DFT results

wurtzite AlN (P63mc), Ca on Al's site next to a vacancy of Al, net spin 0 μB at charge 0 and 1 μB at charge -1
functional: HISS
remark: a lower electronic state was found; such values missed their lab check
Eem for electron capture at q = 0 (vertical, if radiative): 2.90 eV
vertical optical transition energy for electron ionization at q = -1: 5.42 eV
vertical luminescence energy for valence-band hole capture, initial defect charge -1: 1.20 eV
E_opt (vertical), hole photoionization to the valence band from charge 0: 3.71 eV

c-indium oxide, Te-for-O substitution, total spin moment of 1 μB in the +1 charge state and 0 μB in the 0 charge state
functional: DD-r2SCAN
remark: one charge is never the lowest (negative U); the host also self-traps holes; such values missed their lab check
vertical luminescence energy for valence-band hole capture, initial defect charge 0: 1.43 eV

rutile TiO2 (P42/mnm), Mo on Ti's site, net spin 1 μB at charge +1 and 2 μB at charge 0
functional: r²SCAN
remark: depends on the cell's size; the host also self-traps holes; such energies were too low in their lab check
vertical luminescence energy for valence-band hole capture, initial defect charge 0: 1.23 eV

rhombohedral lanthanum aluminate, N-for-O substitution, total spin moment of 1 μB in the +4 charge state and 0 μB in the +3 charge state
functional: r²SCAN
remark: it has rearranged away from the named sites; one charge would lose its carrier to a band; such energies were too low in their lab check
Eem for electron capture at q = +4 (vertical, if radiative): 3.32 eV
E_opt (vertical), hole photoionization to the valence band from charge +4: 1.07 eV

ferroelectric orthorhombic hafnium oxide, La-for-Hf substitution, total spin moment of 3 μB in the +2 charge state and 2 μB in the +1 charge state
functional: r²SCAN
remark: the same atoms are lower as another defect; the spin is unsure; one charge would lose its carrier to a band; such energies were too low in their lab check
Eem for electron capture at q = +2 (vertical, if radiative): 4.25 eV
E_opt (vertical), hole photoionization to the valence band from charge +2: 0.68 eV

α-alumina, defect pair of an O monovacancy and a N-for-O substitution, total magnetization (μB): 0 for q = +3, 1 for q = +2, metastable minimum for q = +2
functional: HISS
remark: it has rearranged away from the named sites; a lower electronic state was found; such values missed their lab check
Eem for electron capture at q = +3 (vertical, if radiative): 2.62 eV
E_opt (vertical), hole photoionization to the valence band from charge +3: 6.82 eV

c-boron nitride, interstitial B, total magnetization (μB): 0 for q = +1, 1 for q = 0, metastable minimum for q = +1
functional: DD-r2SCAN
remark: such values missed their lab check
Eem for electron capture at q = +1 (vertical, if radiative): 1.03 eV
vertical optical transition energy for electron ionization at q = 0: 4.68 eV
vertical luminescence energy for valence-band hole capture, initial defect charge 0: 2.00 eV
E_opt (vertical), hole photoionization to the valence band from charge +1: 5.65 eV

antiferrodistortive strontium titanate, Ir-for-Ti substitution, total spin moment of 2 μB in the +1 charge state and 1 μB in the 0 charge state
functional: DD-r2SCAN
remark: depends on the cell's size; may include a distortion of the host itself; such values missed their lab check
Eem for electron capture at q = +1 (vertical, if radiative): 1.01 eV
vertical optical transition energy for electron ionization at q = 0: 2.77 eV
vertical luminescence energy for valence-band hole capture, initial defect charge 0: 0.98 eV
E_opt (vertical), hole photoionization to the valence band from charge +1: 2.74 eV

wurtzite gallium nitride (#186), defect pair of a F interstitial and a Fe-for-Ga substitution, total magnetization (μB): 3 for q = +1, 4 for q = 0, metastable minimum for q = 0
functional: r²SCAN
remark: the same atoms are lower as another defect; may be a broken-symmetry spin state; the pair isn't bound at some charges; such energies were too low in their lab check
Eem for electron capture at q = +1 (vertical, if radiative): 1.49 eV
E_opt (vertical), hole photoionization to the valence band from charge +1: 0.87 eV

cubic yttrium oxide (#206), Fe-for-Y substitution, yttrium site having 6 oxygen neighbours, mean distance 2.28 Å, excess of spin-up over spin-down worth 5 μB at charge 0 and 4 μB at charge -1
functional: DD-r2SCAN
remark: such values missed their lab check
Eem for electron capture at q = 0 (vertical, if radiative): 1.37 eV
vertical optical transition energy for electron ionization at q = -1: 4.02 eV

tetragonal germanium dioxide, Pt-for-Ge substitution, total spin moment of 1 μB in the +1 charge state and 0 μB in the 0 charge state
functional: HISS
remark: such values missed their lab check
Eem for electron capture at q = +1 (vertical, if radiative): 3.47 eV
E_opt (vertical), hole photoionization to the valence band from charge +1: 1.57 eV

CaF2 (Fm-3m), interstitial H, net spin 1 μB at charge 0 and 0 μB at charge -1
functional: HSE
remark: one charge is never the lowest (negative U); such energies were too low in their lab check
Eem for electron capture at q = 0 (vertical, if radiative): 1.64 eV
vertical optical transition energy for electron ionization at q = -1: 5.89 eV
vertical luminescence energy for valence-band hole capture, initial defect charge -1: 3.55 eV
E_opt (vertical), hole photoionization to the valence band from charge 0: 7.81 eV

cubic gallium phosphide, Os-for-Ga substitution, total spin moment of 2 μB in the -1 charge state and 3 μB in the -2 charge state
functional: DD-r2SCAN
remark: the spin is unsure; such values missed their lab check
Eem for electron capture at q = -1 (vertical, if radiative): 0.23 eV
vertical optical transition energy for electron ionization at q = -2: 0.54 eV
vertical luminescence energy for valence-band hole capture, initial defect charge -2: 1.82 eV
E_opt (vertical), hole photoionization to the valence band from charge -1: 2.13 eV

diamond cubic silicon, defect pair of Pt on a lattice site and Ge on a lattice site, total spin moment of 0 μB in the +2 charge state and 1 μB in the +1 charge state
functional: HSE
remark: the pair isn't bound at some charges; such energies were too low in their lab check
Eem for electron capture at q = +2 (vertical, if radiative): 0.92 eV
E_opt (vertical), hole photoionization to the valence band from charge +2: 0.22 eV

beta-gallium oxide (#12), Cd-for-Ga substitution, gallium site having 6 oxygen neighbours, mean distance 2.00 Å, excess of spin-up over spin-down worth 2 μB at charge +1 and 1 μB at charge 0
functional: HISS
remark: such values missed their lab check
Eem for electron capture at q = +1 (vertical, if radiative): 2.86 eV
vertical optical transition energy for electron ionization at q = 0: 5.29 eV

MgO (Fm-3m), Hg on Mg's site, net spin 2 μB at charge +2 and 1 μB at charge +1
functional: HSE
remark: such energies were too low in their lab check
Eem for electron capture at q = +2 (vertical, if radiative): 4.98 eV
E_opt (vertical), hole photoionization to the valence band from charge +2: 1.56 eV